{"formula": "Ti2B2N", "sg": "P-6m2, #187", "xc": "DFT (r2SCAN)", "volume [Å³ per atom]": 8.9}